Calculated properties

Formula & Symmetry & Method & Remark & Magnetic moment [μB/atom] \\
\hline
Ti$_{11}$ScCuO$_{24}$ & P2$_1$/m & r2SCAN+U & - & 0.00 \\
Pt$_3$Co$_7$ & C2/m & DFT (r2SCAN) & - & 1.50 \\
CoIr3Ga2Al2 & Pn-3m & DFT (r2SCAN) & the magnetic order is undecided & 0.00 \\
Cu3Hg4Ga & P4/mmm & DFT (r2SCAN) & - & 0.00 \\